At the r²SCAN on HSE06 geometries level, the Li–Li complex (Li(Mg)–Li(Mg)) in rock salt MgO (charge -1, spin 1/2, about C2v symmetry, nucleus: Mg with 6 O at 2.09 to 2.17 Å, 4.59 Å from the atom with the most spin, mean of 2 alike) (remark: HSE06, which gave the structure, may spread the hole too far; the isotropic part lacks core polarization) shows an isotropic ²⁵Mg hyperfine coupling a of 0.61 MHz and an axial ²⁵Mg hyperfine coupling b (A∥ = a + 2b) of -0.13 MHz.
At the r²SCAN on HSE06 geometries level, Si-site Mg (Mg(Si)) in 3C-SiC in F-43m, #216 (3C polytype, charge 0, spin 1, about C3v symmetry, nucleus: Mg with 4 C at 2.04 to 2.14 Å, part of the defect, 2.13 Å from the atom with the most spin) (remark: the isotropic part lacks core polarization) shows an isotropic ²⁵Mg hyperfine coupling a of 5.78 MHz and an axial ²⁵Mg hyperfine coupling b (A∥ = a + 2b) of 1.67 MHz.